DFT results

1. Sc5SbS4 (Immm): r²SCAN electrons per atom (filled shells, Sc 3d) 1.9, band centre from the Fermi level (filled shells, Sc 3d) -3.40 eV, electrons per atom (filled shells, Sb 5s) 1.5, band centre from the Fermi level (filled shells, Sb 5s) -10.40 eV, electrons per atom (filled shells, Sb 5p) 4.0, band centre from the Fermi level (filled shells, Sb 5p) -3.28 eV
2. Pd3La2Ca (P4/mmm): r²SCAN electrons per atom (filled shells, La 5d) 2.1, band centre from the Fermi level (filled shells, La 5d) -2.46 eV, electrons per atom (filled shells, La 4f) 0.2, band centre from the Fermi level (filled shells, La 4f) -2.34 eV, electrons per atom (filled shells, Pd 4d) 9.3, band centre from the Fermi level (filled shells, Pd 4d) -3.20 eV
3. TlYSnBr6 (P-31c): r2SCAN+rVV10 electrons per atom (filled shells, Sn 5p) 1.4, electrons per atom (filled shells, Br 4p) 5.4, band centre from the valence band top (filled shells, Br 4p) -2.38 eV
4. Cu4SrBa (Immm): r²SCAN electrons per atom (filled shells, Ba 5p) 6.0, band centre from the Fermi level (filled shells, Ba 5p) -13.77 eV, electrons per atom (filled shells, Cu 3d) 9.9, band centre from the Fermi level (filled shells, Cu 3d) -2.93 eV